With harmonic transition-state theory on rev-vdW-DF2, we obtain for the loss of one H atom from adsorbed CH₂NCH to the Cu(111) surface, leaving CH₂NC* and H* (remark: this method missed its lab check on barriers) a log10 k_fwd (s⁻¹) at 200 °C of 6.7, a log10 k_fwd (s⁻¹) at 300 °C of 8.1, a log10 k_fwd (s⁻¹) at 400 °C of 9.0 and a log10 of the backward rate constant in site⁻¹ s⁻¹ at 300 °C and unit coverages of 6.4.
Calculations on the reaction MoO2NCl* → MoO2Cl* + N* on Mo/N-terminated β-Mo2N(001) with harmonic transition-state theory on optB88-vdW//rev-vdW-DF2 (remark: the same calculation in rev-vdW-DF2 missed its lab check on barriers) yield a log10 k_fwd (s⁻¹) at 200 °C of 4.4, a log10 k_fwd (s⁻¹) at 300 °C of 5.9, a log10 k_fwd (s⁻¹) at 400 °C of 7.0 and a log10 of the backward rate constant in site⁻¹ s⁻¹ at 300 °C and unit coverages of 2.9.
Calculations on the reaction CHCHCHCHCH* → CHCHCHCH* + CH* on N/Ti-terminated TiN(100) with harmonic transition-state theory on optB88-vdW//rev-vdW-DF2 (remark: the same calculation in rev-vdW-DF2 missed its lab check on barriers) yield a log10 k_fwd (s⁻¹) at 200 °C of -3.7, a log10 k_fwd (s⁻¹) at 300 °C of -0.8, a log10 k_fwd (s⁻¹) at 400 °C of 1.3 and a log10 of the backward rate constant in site⁻¹ s⁻¹ at 300 °C and unit coverages of 8.3.
With harmonic transition-state theory on RPBE//rev-vdW-DF2, we obtain for the reaction Ni(CH2CHCH2)(Cp)* → Ni(CH2CHCH)(Cp)* + H* on Ni/Si-terminated NiSi(111) precovered with 2.6 Si per nm² (1.16 nm² cell) (remark: may be too fast, as any rise to the separated fragments isn't counted) a log10 k_fwd (s⁻¹) at 200 °C of 2.5, a log10 k_fwd (s⁻¹) at 300 °C of 4.3, a log10 k_fwd (s⁻¹) at 400 °C of 5.7 and a log10 of the reactive sticking probability at 300 °C of -10.7.